| Crystal | Symmetry | Theory | Result |
|---|---|---|---|
| Si₃BrCl₆ | R3̄ | r2SCAN+D4 | ρ 2.31 g cm⁻³; E_hull (compound itself excluded from the hull) 229 meV/atom |
| MnLiO₃ | C2/m | DFT-HSE06 | theoretical min. direct gap 2.62 eV; ρ 3.63 g cm⁻³ |
| lanthanum tungsten nitride | Pna2₁ | DFT-r2SCAN | magnetic moment per atom 0.00 Bohr magnetons per atom |
| ReHg₃O₆ | P1̄ | r2SCAN+rVV10 | bulk modulus B0 25 GPa |
| InCu₄U | F4̄3m | DFT-PBE | formation energy 0.08 eV atom⁻¹ |
| Ta₄HoC₅ | R3̄m | DFT-PBE | mean atomic volume 11.9 A^3/atom |
| VNbLiF₆ | P4₂nm | r2SCAN+U | theoretical energy band gap 0.67 eV |
| Ni₂FeHfB₂ | Cmmm | DFT-r2SCAN | theoretical energy band gap 0.00 eV |